Calculated properties

Calculations on interstitial Al in K3Al2As3 in P21/m with r2SCAN+rVV10 with HSE06 band edges yield a (0/1-) level's depth below the conduction band minimum of 0.62 eV.